First-principles data

At the r²SCAN+SOC level, As₄Ca₃Cd₂ (C2/m, no. 12) (on the lattice of Ca3Cd2P4) shows a density of states within about 0.2 eV of the Fermi level of 0.102 states/eV per atom. At the r²SCAN+rVV10 level, Zn8Al (I4/mmm) shows a density of states within about 0.2 eV of the Fermi level of 0.270 states/eV per atom. At the r²SCAN+rVV10 level, TaIrPtNi (Pmmm) shows a density of states within about 0.2 eV of the Fermi level of 0.250 states/eV per atom and a mean Fermi velocity of 4.042 10⁵ m/s. At the DFT (PBEsol) level, AlV (Cm, no. 8) shows a density of states within about 0.2 eV of the Fermi level of 0.744 states/eV per atom, a Drude plasma energy (mean over directions) of 2.710 eV and a resistivity times mean free path, ρλ (mean over directions) of 17.38 10⁻¹⁶ Ω m². At the rVV10 level, SbO2At (Cmcm) (remark: doubtful) shows a density of states within about 0.2 eV of the Fermi level of 0.513 states/eV per atom. At the r2SCAN meta-GGA level, TaTiMo2 (C2/m) (on the lattice of TaWMo2) shows a density of states within about 0.2 eV of the Fermi level of 1.128 states/eV per atom, a mean Fermi velocity of 4.536 10⁵ m/s, a Drude plasma energy (mean over directions) of 7.060 eV and a resistivity times mean free path, ρλ (mean over directions) of 5.678 10⁻¹⁶ Ω m². At the PBEsol+SOC level, Ti4Cd3 (P6/mmm) shows a density of states within about 0.2 eV of the Fermi level of 1.291 states/eV per atom, a largest spin moment on one atom of 0.345 μB and a largest orbital moment on one atom, in size of 0.006 μB. According to GAM, GaHf₂N (P6₃/mmc, no. 194) (+1.5% uniaxial strain along [1-100]) (remark: doubtful) has a density of states within about 0.2 eV of the Fermi level of 0.327 states/eV per atom. At the LDA (VWN)+SOC level, 1T-PtSe₂ (+2.25% shear strain between [11-20] and [0001]) shows a density of states within about 0.2 eV of the Fermi level of 0.245 states/eV per atom and a mean Fermi velocity of 3.679 10⁵ m/s. According to optB86b-vdW, Pd2Ag2Zn (I4/mmm) has a density of states within about 0.2 eV of the Fermi level of 0.246 states/eV per atom. At the LDA+SOC level, rock-salt CZr (+3% biaxial strain in the (110) plane, other dimensions held) shows a density of states within about 0.2 eV of the Fermi level of 0.160 states/eV per atom and a mean Fermi velocity of 5.291 10⁵ m/s. According to DFT (PBEsol), antiperovskite Co₃NPd has a density of states within about 0.2 eV of the Fermi level of 1.003 states/eV per atom, a spin polarisation near the Fermi level of -62.45 %, a shear modulus (Hill average) of 110.2 GPa, a Young's modulus (Hill average) of 287.5 GPa, an elastic constant C11 of 435.7 GPa and an elastic constant C12 of 149.4 GPa. At the TPSS level, Mo3Ir (Pm-3n) (-2% uniaxial strain along [111]) shows a density of states within about 0.2 eV of the Fermi level of 1.135 states/eV per atom. According to r2SCAN meta-GGA, AlIn2Se2P2 (C2/m) has a density of states within about 0.2 eV of the Fermi level of 0.384 states/eV per atom. According to WC, In₂NTi₆ (P3̄m1, no. 164) has a density of states within about 0.2 eV of the Fermi level of 1.236 states/eV per atom. According to HSE12s+SOC, As₃Ni₄Zn (P6̄m2, no. 187) has a density of states within about 0.2 eV of the Fermi level of 0.401 states/eV per atom. At the r²SCAN+rVV10 level, CuRuTi₂ (Fm3̄m, no. 225) shows a density of states within about 0.2 eV of the Fermi level of 0.727 states/eV per atom, a mean Fermi velocity of 3.286 10⁵ m/s, a Drude plasma energy (mean over directions) of 3.905 eV and a resistivity times mean free path, ρλ (mean over directions) of 11.15 10⁻¹⁶ Ω m². At the r2SCAN meta-GGA level, Ni₃SiZn₃ (R3̄m, no. 166) (on the lattice of Ni3Zn3Ga) (remark: doubtful) shows a density of states within about 0.2 eV of the Fermi level of 0.477 states/eV per atom. At the r2SCAN meta-GGA level, Cr3B4 (Immm) shows a density of states within about 0.2 eV of the Fermi level of 0.596 states/eV per atom. At the mBEEF level, Au₂Si₅Sr₂Zn (Amm2, no. 38) (+1% uniaxial strain along [100], other dimensions held) shows a density of states within about 0.2 eV of the Fermi level of 0.360 states/eV per atom, an energy relative to the unstrained cell of 0.659 meV/atom and a uniaxial stress, positive in tension of 1.028 GPa. At the rVV10 level, S₄SnV (R3m, no. 160) shows a density of states within about 0.2 eV of the Fermi level of 0.328 states/eV per atom, a spin polarisation near the Fermi level of -2.18 % and a largest spin moment on one atom of 1.070 μB. According to r²SCAN+SOC, In2NP (R3m) has a density of states within about 0.2 eV of the Fermi level of 0.099 states/eV per atom. According to HSE06 hybrid DFT, Ta₃Te (Pm3̄n, no. 223) has a density of states within about 0.2 eV of the Fermi level of 0.463 states/eV per atom. At the DFT (PBEsol) level, AsBaF (Cmcm, no. 63) (+2% biaxial strain in the (001) plane, other dimensions held) (remark: doubtful) shows a density of states within about 0.2 eV of the Fermi level of 0.167 states/eV per atom. At the optB86b-vdW level, BaLaP₂Pd₂ (P3̄m1, no. 164) (at 6 GPa) shows a density of states within about 0.2 eV of the Fermi level of 0.271 states/eV per atom. According to HISS, AgTi₂Zr (P4/mmm, no. 123) has a density of states within about 0.2 eV of the Fermi level of 0.686 states/eV per atom and a mean Fermi velocity of 2.750 10⁵ m/s. According to HSEsol+SOC, A15 W (-0.5% uniaxial strain along [110]) has a density of states within about 0.2 eV of the Fermi level of 0.261 states/eV per atom, an energy relative to the unstrained cell of 0.443 meV/atom and a uniaxial stress, positive in tension of -1.812 GPa. At the r²SCAN+D3(BJ)-ATM level, ZnIr2Sn2 (P-3m1) (on the lattice of MgIr2Sn2) shows a density of states within about 0.2 eV of the Fermi level of 0.402 states/eV per atom. According to rev-vdW-DF2, Ti2AgPdGa2 (P-6m2) (at 12 GPa) has a density of states within about 0.2 eV of the Fermi level of 0.690 states/eV per atom. According to r2SCAN meta-GGA, PbS₂Te₂Zn₃ (R3m, no. 160) has a density of states within about 0.2 eV of the Fermi level of 0.206 states/eV per atom. According to WC, SrPtSi3 (I4mm) has a density of states within about 0.2 eV of the Fermi level of 0.306 states/eV per atom. At the AM05 level, Au₂HgTe₂ (Pmmn, no. 59) (remark: doubtful) shows a density of states within about 0.2 eV of the Fermi level of 0.397 states/eV per atom.